Simulation summary

Formula, Symmetry, Case, Functional, Remark, Isotropic ⁶⁹Ga hyperfine coupling a [MHz], Axial ⁶⁹Ga hyperfine coupling b (A∥ = a + 2b) [MHz]
wurtzite gallium(III) nitride, "P63mc, #186", "sulfur–vacancy complex (SN–VGa), charge 0, spin 1, about C1 symmetry, nucleus: Ga with 4 N at 1.93 to 1.96 Å, 1.93 Å from the atom with the most spin, the higher in isotropic coupling's size of 2 such", r²SCAN on HSE06 geometries, the isotropic part lacks core polarization; in a test radical the isotropic part was over 25% off the all-electron value, -51.2, 0.56